With PBEsol, we obtain for Pt4CuAl5 (P4/mmm) (remark: doubtful: two programs disagree under PBEsol) a real part of the complex refractive index at 589 nm of 2.044 and a real part of the complex refractive index at 193 nm of 1.698.
Calculations on SrRuFeO6 (P-31m) with r2SCAN (remark: not the ground state) yield a DOS within ~0.4 eV of E_F of 0.401 states/eV per atom, a spin polarisation in the vicinity of the Fermi level of -22.65 %, a largest single-site spin moment (m_max) of 2.383 μ_B and a ΔE relative to the P312 configuration of 36.82 meV atom⁻¹.
Calculations on Hf4TiTa (Amm2) with LDA (remark: doubtful: it includes the strain energy of another functional's geometry) yield an E_f of 0.17 eV/atom.
Calculations on Co2FePtNi2 (P4mm) with MS1 yield a reflectance (589 nm) of 65.36 %, a real part of the complex refractive index at 589 nm of 2.933, an extinction coefficient k at 589 nm of 4.289, a real part of the complex refractive index at 193 nm of 1.319 and an extinction coefficient k at 193 nm of 1.762.
Calculations on SrNb2O5 (Cmmm) with PBEsol yield an E_f of -2.84 eV/atom.
With PBEsol, we obtain for Ta7Ge (I4/mmm) an E_f of -0.02 eV/atom.
With PET-OMAD-S (machine-learned potential), we obtain for Zr3Ru3Si2Ge (P-62m) (P-62m order with 42% unlike pairs) a ΔE relative to the P-62m ordered structure (50% unlike pairs) of -47.35 meV atom⁻¹.
With PBEsol, we obtain for La2FeCuGe2 (P-6m2) an E_f of -0.52 eV/atom.